Computed values

We ran PET-MAD-S 1.6+D3(BJ) (machine-learned potential) on ordered Mg0.25Cd0.75Po (P-43m, cubic) and found that its incompressibility is 37 GPa.

When TiNiFe2Ir2Al2 (P-4m2, tetragonal) is calculated with SevenNet-l3i5 (machine-learned potential) (remark: not the ground state), the incompressibility is 229 GPa.